MgFe₂O₃ [P1̄, no. 2] was studied in r2SCAN+U, where its B0 equals 169 GPa.
Within r²SCAN, Mg16Sb8N23F [P1] is found to have a B0 of 119 GPa.
Sc₂Hf₄GeSe₁₂ [C2/m, no. 12] was studied in r²SCAN, where its B0 equals 36 GPa.
ScTi₃Ni₃Pt₉ [P4/mmm, no. 123] was studied in r²SCAN, where its B0 equals 234 GPa.
Li₂Mo₃Te₄ [P1̄, no. 2] was studied in r²SCAN, where its B0 equals 42 GPa.
HfGeAs [P4/nmm, no. 129] was studied in r²SCAN, where its B0 equals 122 GPa.
Within r²SCAN, AuGa₃As₂Te₂ [P4̄m2, no. 115] is found to have a B0 of 59 GPa.
Within r2SCAN+rVV10, Cs₂PtZn [P3̄m1, no. 164] is found to have a B0 of 22 GPa.
LiMg2Hg2AlS6 [P1] was studied in r2SCAN+rVV10, where its B0 equals 52 GPa.
Within r²SCAN, wurtz-stannite Cu₂CdSiS₄ is found to have a B0 of 80 GPa.
MoFeP [Pnma] was studied in r²SCAN, where its B0 equals 284 GPa.
Within r²SCAN, Tl₄In₂Cr₃HfTi₂Se₁₆ [P1̄, no. 2] is found to have a B0 of 32 GPa.
Within r2SCAN+rVV10, Mg2Zn16P6Se9 [F222] is found to have a B0 of 70 GPa.
Within r2SCAN+rVV10, CsTa₃SnSb₂ [C2/m, no. 12] is found to have a B0 of 49 GPa.
Within r²SCAN, Y₂Ni₂Sn [Immm, no. 71] is found to have a B0 of 97 GPa.
Within r²SCAN, Ca₂Si₃O₈ [P2₁/c, no. 14] is found to have a B0 of 56 GPa.
Sc2Zr2N3 [C2/m] was studied in r²SCAN, where its B0 equals 179 GPa.
Nb₂O₂F₃ [C2/c, no. 15] was studied in r2SCAN+rVV10, where its B0 equals 108 GPa.
Within r²SCAN, BaPtO2 [Pnma] is found to have a B0 of 66 GPa.
Within r²SCAN, Ta6Ga2Ge9As [C2] is found to have a B0 of 163 GPa.
AgPt₂Se₃ [P3̄m1, no. 164] was studied in r2SCAN+rVV10, where its B0 equals 72 GPa.
Within r2SCAN+rVV10, AlTi₂Se₄ [Fd3̄m, no. 227] is found to have a B0 of 81 GPa.
Within r²SCAN, Zr₃O₃N₂ [P1̄, no. 2] is found to have a B0 of 163 GPa.
zinc tantalate (ZnTa₂O₆) [P3̄1m, no. 162] was studied in r²SCAN, where its B0 equals 175 GPa.
Within r²SCAN, Hf5Cd2B8 [P-3m1] is found to have a B0 of 175 GPa.
Within r²SCAN, TlLa₄AlTiTa₄O₂₀ [P2₁, no. 4] is found to have a B0 of 142 GPa.
Within r²SCAN, Cs₂CuPdCl₅ [P4/mmm, no. 123] is found to have a B0 of 24 GPa.
Within r²SCAN, V₅S₉ [C2/m, no. 12] is found to have a B0 of 50 GPa.
Within r²SCAN, BiWSbO₆ [Pca2₁, no. 29] is found to have a B0 of 53 GPa.
Within r2SCAN+rVV10, Sr₅Pt₄Sb₄Cl₂ [R3̄m, no. 166] is found to have a B0 of 55 GPa.
Mo₃Co₂AsN [Fd3̄m, no. 227] was studied in r²SCAN, where its B0 equals 279 GPa.
Within r2SCAN+U, Lu₂CrO₆ [P2₁/m, no. 11] is found to have a B0 of 84 GPa.